{"formula": "SnC", "sg": "P3m1", "xc": "r2SCAN meta-GGA", "V/N [Å^3/atom]": 17}